Compound	Space group	Method	Remark	Result
(NH4)4P4S8·2H2O	Pbam	r²SCAN+rVV10	-	hole mass (along c) 1.7 m_e; hole mass (along b) 3.5 m_e; hole mass (along a) 10 m_e
Nd4Os6O19 (neodymium osmium oxide)	I23	r²SCAN	-	bulk modulus 120 GPa
Y12InGa6 intermetallic	Im-3	r²SCAN	-	unscreened plasma energy of free electrons 0.91 eV; lowest plasmon 12.98 eV; plasmonic quality −ε1/ε2 at 633 nm 0.04; sunlight absorbed by an opaque piece 44 %; daylight through a 10 nm film 25 %; mean interband ε2 from 800 to 2500 nm 34
Lu3AlO6 (lutetium aluminum oxide)	Cmc21	r²SCAN	-	elastic constant (C11) 303 GPa; elastic constant (C12) 86.3 GPa; elastic constant (C13) 100 GPa; elastic constant (C22) 277 GPa; elastic constant (C23) 101 GPa; elastic constant (C33) 343 GPa
Sr2PdAu4Sn3 intermetallic	P-4m2	r²SCAN	-	plasma frequency 4.66 eV; rms Fermi velocity 7.03 ×10⁵ m/s; resistivity times mean free path 16.4 ×10⁻¹⁶ Ω m²; lowest plasma frequency 3.45 eV; highest plasma frequency 5.16 eV; resistivity times mean free path along best axis 13.3 ×10⁻¹⁶ Ω m²
NiGeS3	C2/m	r²SCAN+rVV10	-	band centre from the valence band top (filled shells, S 3p) -3.52 eV
K2Mg2AsP	P4mm	HSE	-	computed least direct gap 2.31 eV; computed band gap with spin-orbit coupling 2.21 eV
Cs3TmBi2S6 (cesium thulium bismuth sulfide)	C2/m	r²SCAN+rVV10	4f levels left out	energy above hull 0.0 meV/atom; density 5.56 g/cm³; formation energy with spin-orbit coupling -1.301 eV/atom